Calculated properties

According to r2SCAN+rVV10, a Se atom (bonded to 3 Co of the surface) of reacted H2Se (split into Se (on Co) and 2 × H (on Co)) on clean Co(0001) (coverage 1.19 per nm²) (remark: other products may be lower) has a minimum Se–Co bond distance to the substrate of 2.32 Å, a length of the longest bond from selenium to surface cobalt of 2.34 Å and a height along the surface normal, measured from the adsorbate-free slab's topmost heavy atom of 1.9 Å.